{"formula": "ZnS", "sg": "P3m1", "xc": "HISS", "calculated smallest direct gap [eV]": 3.931, "observed": "ZnS (sphalerite, F-43m): band gap 3.6 eV (at Γ)"}
{"formula": "TiNb2N3", "sg": "Immm", "case": "+3% biaxial strain in the (100) plane", "xc": "r²SCAN+D3(BJ)", "density of states within about 0.2 eV of the Fermi level [states/eV per atom]": 0.422, "energy relative to the unstrained cell [meV/atom]": 31.51, "mean in-plane stress, positive in tension [GPa]": 15.88}
{"formula": "Sb2S2Se", "sg": "R-3m", "xc": "rev-vdW-DF2", "lowest optical phonon at the zone centre (negative if imaginary) [cm⁻¹]": 56.33}
{"formula": "C14H24CoN2O15P4", "sg": "C2/c", "xc": "optB88-vdW+U", "net magnetic moment [μB/atom]": 0.05}
{"formula": "Mn2IrRu2PtAl2", "sg": "P-4m2", "case": "on the lattice of Mn2IrCo2PtAl2", "xc": "SevenNet-0 (machine-learned potential)", "elastic constant C44 [GPa]": 76.71, "Poisson's ratio (Hill average)": 0.417, "longitudinal speed of sound in a polycrystal [km/s]": 5.427, "transverse speed of sound in a polycrystal [km/s]": 2.045, "elastic Debye temperature [K]": 291.9}
{"formula": "CdCu2O4", "sg": "I41/a", "case": "-1.5% biaxial strain in the (001) plane", "xc": "GGA-PBEsol", "calculated smallest direct gap [eV]": 0.450}
{"formula": "K2MnCl4Br2", "sg": "I4/mmm", "xc": "DD-r²SCANH", "largest spin moment on one atom [μB]": 3.414}
{"formula": "CrRh4RuAl2", "sg": "P4/mmm", "xc": "GGA-PBEsol", "formation energy [eV/atom]": -0.43}
{"formula": "BiHBrI", "sg": "P3m1", "xc": "TASK", "calculated smallest direct gap [eV]": 1.946}
{"formula": "Pd2NiSn4", "sg": "R-3m", "case": "+4.5% uniaxial strain along [1-100]", "xc": "MS1", "density of states within about 0.2 eV of the Fermi level [states/eV per atom]": 0.356}
{"formula": "Mn2BeSe2Te", "sg": "P3m1", "xc": "r²SCAN", "remark": "not the ground state", "elastic Debye temperature [K]": 228.0}
{"formula": "SnCd2Pb2Se5", "sg": "C2/m", "xc": "GGA-PBEsol", "formation energy [eV/atom]": -0.48}